Compound & Case & Theory & Remark & ΔE_seg (L9 → L3, sub-dimer-row site), <0 favourable [eV] \\
\hline
clean Si(001)-2×1 whose outermost atomic layer is As & neutral Sb atom on Si's site, surface supercell of 2.36 nm² & rev-vdW-DF2//r2SCAN+rVV10 & r2SCAN+rVV10 missed its lab check; includes a rearrangement of the surface & 0.20 \\